Calculated properties

- InGaZnO₄ (amorphous, quench rate = 270 K/ps), H atom (of a hydroxyl; nearest O at 0.983 and 1.66 Å; its O has Zn at 1.86 Å (which has 3 O), Zn at 1.96 Å (5 O)) at interstitial H (charge +1; as a hydroxyl; nearest metals Zn at 2.3 Å, Zn at 2.4 Å, Ga at 2.5 Å, Ga at 2.8 Å and In at 3.2 Å): LAK on r2SCAN geometries (remark: such values missed their lab check, which had only other elements; a learned potential made the glass) C_Q (e²qQ/h) of ²H 0.229 MHz, EFG asymmetry parameter η 0.11